First-principles data

* α-cristobalite SiO₂(101) surface with 4.9 single silanol groups per nm², band of the Si-O stretch of OH bonded to Si (one mode per cell) at the reacting site after the step O-HfCl(OH)2* + H2O → O-Hf(OH)3* + HCl (earlier: HfCl4 binds at O-H and loses Cl as HCl, then H2O replaces the grafted group's Cl with OH, releasing HCl (twice)), 1.6 nm² cell: r²SCAN+rVV10 (remark: not checked against measurements; the product may have lower forms) infrared intensity (per cell, field normal to the surface) 58 km/mol
* the intermediate in the aqueous cleavage of the Si-O bond of Si(OSiH3)3-OH (a cluster model of SiO2) by NH2O⁻, 3 further explicit waters, etchant at 1 mol/L, associative path; at this point: adduct: ωB97M-V/SMD//B3LYP-D4 Si-O Wiberg bond order (bond to the leaving group) 0.70, intrinsic atomic orbital charge on the central Si 1.84 e, intrinsic atomic orbital charge on the leaving O -0.90 e